Calculated properties

- monoclinic Mo2WTa8 (C2/m, #12): DFT (r2SCAN) interband contribution to ε_2 at 0.5 eV 100, interband contribution to ε_2 at 0.75 eV 56, interband contribution to ε_2 at 1 eV 35, interband contribution to ε_2 at 1.25 eV 23, interband contribution to ε_2 at 1.5 eV 17, interband contribution to ε_2 at 2 eV 19
- Ni6Cu5As (Immm): DFT (r2SCAN) interband contribution to ε_2 at 0.5 eV 63, interband contribution to ε_2 at 0.75 eV 47, interband contribution to ε_2 at 1 eV 39, interband contribution to ε_2 at 1.25 eV 34, interband contribution to ε_2 at 1.5 eV 27, interband contribution to ε_2 at 2 eV 17
- monoclinic CrW2V2 (C2/m, #12): DFT (r2SCAN) interband contribution to ε_2 at 0.5 eV 131, interband contribution to ε_2 at 0.75 eV 54, interband contribution to ε_2 at 1 eV 40, interband contribution to ε_2 at 1.25 eV 36, interband contribution to ε_2 at 1.5 eV 31, interband contribution to ε_2 at 2 eV 28
- cubic CdNi (Fd-3m, #227): DFT (r2SCAN) interband contribution to ε_2 at 3 eV 11, interband contribution to ε_2 at 5 eV 5.5
- rhombohedral Mo6SbS8 (R-3, #148): DFT (r2SCAN) interband contribution to ε_2 at 3 eV 17, interband contribution to ε_2 at 5 eV 11
- tetragonal ZrScLa2O (P4/mmm, #123): DFT (r2SCAN) interband contribution to ε_2 at 3 eV 9.8, interband contribution to ε_2 at 5 eV 5.0
- orthorhombic AuYSi2 (Cmcm, #63): DFT (r2SCAN) interband contribution to ε_2 at 3 eV 16, interband contribution to ε_2 at 5 eV 7.1
- monoclinic Al2Pt2Sc (P2_1/m, #11): DFT (r2SCAN) interband contribution to ε_2 at 3 eV 11, interband contribution to ε_2 at 5 eV 11
- tetragonal GaPd4Sc3 (P4/mmm, #123): DFT (r2SCAN) interband contribution to ε_2 at 3 eV 7.3, interband contribution to ε_2 at 5 eV 13
- orthorhombic Zn3Cu2 (Fdd2, #43): DFT (r2SCAN) interband contribution to ε_2 at 3 eV 14, interband contribution to ε_2 at 5 eV 4.8
- orthorhombic RhBa (Cmcm, #63): DFT (r2SCAN) interband contribution to ε_2 at 3 eV 12, interband contribution to ε_2 at 5 eV 4.0
- Cu8Au2Ge (C2/m): DFT (r2SCAN) interband contribution to ε_2 at 3 eV 8.2, interband contribution to ε_2 at 5 eV 5.6
- tetragonal FeCrLaP2 (I-4m2, #119): DFT (r2SCAN) interband contribution to ε_2 at 3 eV 9.2, interband contribution to ε_2 at 5 eV 10
- Y2Pt3InGa4 (P-4m2): DFT (r2SCAN) interband contribution to ε_2 at 0.5 eV 72, interband contribution to ε_2 at 0.75 eV 41, interband contribution to ε_2 at 1 eV 27, interband contribution to ε_2 at 1.25 eV 20, interband contribution to ε_2 at 1.5 eV 17, interband contribution to ε_2 at 2 eV 14
- cubic Ru2TaMg (Fm-3m, #225): DFT (r2SCAN) interband contribution to ε_2 at 0.5 eV 91, interband contribution to ε_2 at 0.75 eV 18, interband contribution to ε_2 at 1 eV 8.0, interband contribution to ε_2 at 1.25 eV 12, interband contribution to ε_2 at 1.5 eV 12, interband contribution to ε_2 at 2 eV 23
- tetragonal Sn12MgLa3 (P4/mmm, #123): DFT (r2SCAN) interband contribution to ε_2 at 0.5 eV 119, interband contribution to ε_2 at 0.75 eV 93, interband contribution to ε_2 at 1 eV 69, interband contribution to ε_2 at 1.25 eV 47, interband contribution to ε_2 at 1.5 eV 33, interband contribution to ε_2 at 2 eV 20